Simulation summary

1. m-hafnium dioxide, Lu–F defect pair (LuHf–FO), charge -1, spin 1/2, on the O site with 3 Hf at a mean 2.08 Å, about C1 symmetry, nucleus: Hf with 7 O at 2.07 to 2.25 Å, 3.2 Å from the atom with the most spin: PBEsol on HSE06 geometries N↑ − N↓ in the atom's Voronoi cell 0.142 electrons